Formula, Symmetry, System, Method, Remark, Result
pyrite-type SiP2, Pa-3, "(001) surface, 5.7 Å film", DFT (PBEsol), -, density of states within about 0.2 eV of the Fermi level 0.078 states/eV per atom
CoPtSi2, Pmc2_1, -, DFT (PBE), -, density of states within about 0.2 eV of the Fermi level 0.231 states/eV per atom
Pt2Ga3(0001), P-3m1, 20.9 Å film, DFT (PBE), -, density of states within about 0.2 eV of the Fermi level 0.207 states/eV per atom
nickel monoboride(001), Cmcm, 8.9 Å film, DFT (PBE), -, density of states within about 0.2 eV of the Fermi level 0.289 states/eV per atom
TaVC2(110), P4/mmm, 4.4 Å film, DFT (PBEsol), -, density of states within about 0.2 eV of the Fermi level 0.450 states/eV per atom
PdNiSi2(100), P2_1, 9.0 Å film, DFT (PBE), -, density of states within about 0.2 eV of the Fermi level 0.341 states/eV per atom
Li2AuGa(110), F-43m, 6.5 Å film, DFT (PBEsol), -, density of states within about 0.2 eV of the Fermi level 0.380 states/eV per atom
ZrMoN2(11-20), P-6m2, 7.5 Å film, DFT (PBEsol), -, density of states within about 0.2 eV of the Fermi level 0.717 states/eV per atom
C49 zirconium disilicide(001), -, 5.5 Å film, DFT (PBE), -, density of states within about 0.2 eV of the Fermi level 0.515 states/eV per atom
WGeSi(100), Cmcm, 9.2 Å film, WC, doubtful, density of states within about 0.2 eV of the Fermi level 0.502 states/eV per atom
LaNi2Si(11-20), R-3m, 8.0 Å film, DFT (PBEsol), -, density of states within about 0.2 eV of the Fermi level 0.805 states/eV per atom
Fe4Ni(110), I4/m, 9.0 Å film, DFT (PBE), -, density of states within about 0.2 eV of the Fermi level 1.131 states/eV per atom; spin polarisation near the Fermi level -66.93 %; largest spin moment on one atom 2.926 μB
Ta2NbN3, P-62m, -, DFT (PBE), -, density of states within about 0.2 eV of the Fermi level 0.122 states/eV per atom
Sn2PbSi(010), P2_1/m, 8.9 Å film, DFT-LDA, -, density of states within about 0.2 eV of the Fermi level 0.376 states/eV per atom
TiW4, C2/m, -, DFT (PBE), -, density of states within about 0.2 eV of the Fermi level 0.620 states/eV per atom
1T-NbS2, P-3m1, -, PBE+D3(BJ), -, density of states within about 0.2 eV of the Fermi level 0.543 states/eV per atom; mean Fermi velocity 4.827 10⁵ m/s
tetrataenite (NiFe), -, "(101)-oriented surface, 10.1 Å film", r2SCAN meta-GGA, -, density of states within about 0.2 eV of the Fermi level 0.681 states/eV per atom; spin polarisation near the Fermi level -59.55 %; largest spin moment on one atom 3.068 μB
2H-lanthanum dibromide, P6_3/mmc, -, PBE+D3(BJ), -, density of states within about 0.2 eV of the Fermi level 1.463 states/eV per atom
TiGeSi(010), Fdd2, 4.3 Å film, r2SCAN meta-GGA, -, density of states within about 0.2 eV of the Fermi level 0.638 states/eV per atom
GaAl(100), C2/m, 4.7 Å film, r2SCAN meta-GGA, doubtful, density of states within about 0.2 eV of the Fermi level 0.481 states/eV per atom
Ni2GeSi, -, "(100) film, about 9 Å thick, with Pt for the outermost Ge", DFT (PBE), -, density of states within about 0.2 eV of the Fermi level 0.482 states/eV per atom
fluorite-type AuGa2, -, -, DFT (PBE), -, density of states within about 0.2 eV of the Fermi level 0.301 states/eV per atom; mean Fermi velocity 11.75 10⁵ m/s
iron monoaluminide, -, "(110) thin film, about 8 Å thick", DFT (PBE), -, density of states within about 0.2 eV of the Fermi level 0.922 states/eV per atom; spin polarisation near the Fermi level -57.16 %; largest spin moment on one atom 2.015 μB
CoNiB, Ima2, -, r2SCAN meta-GGA, -, density of states within about 0.2 eV of the Fermi level 0.710 states/eV per atom; spin polarisation near the Fermi level -52.44 %; largest spin moment on one atom 1.284 μB
aluminum, -, "(10-10) thin film, about 7 Å thick, with Ag for the outermost Al", RPBE, doubtful, density of states within about 0.2 eV of the Fermi level 0.406 states/eV per atom
CoNiCu2(110), Pmmm, 4.1 Å film, DFT (PBEsol), -, density of states within about 0.2 eV of the Fermi level 1.162 states/eV per atom; spin polarisation near the Fermi level -65.22 %; largest spin moment on one atom 1.768 μB
rock-salt titanium nitride(001), Fm-3m, 4.2 Å film, DFT (PBEsol), -, density of states within about 0.2 eV of the Fermi level 0.538 states/eV per atom
W2Mo(110), C2/m, 9.0 Å film, r2SCAN+rVV10, -, density of states within about 0.2 eV of the Fermi level 0.709 states/eV per atom
HfSn3Se8, P2/m, "ultrathin sheet, 1 layer", DFT-LDA, -, density of states within about 0.2 eV of the Fermi level 0.110 states/eV per atom
Ta2AsP(010), Imm2, 10.2 Å film, DFT (PBE), -, density of states within about 0.2 eV of the Fermi level 0.504 states/eV per atom
AgCuSn(001), I4/mmm, 6.3 Å film, DFT (PBEsol), -, density of states within about 0.2 eV of the Fermi level 0.279 states/eV per atom
WC-type molybdenum mononitride(11-20), P-6m2, 8.6 Å film, DFT (PBE), -, density of states within about 0.2 eV of the Fermi level 0.626 states/eV per atom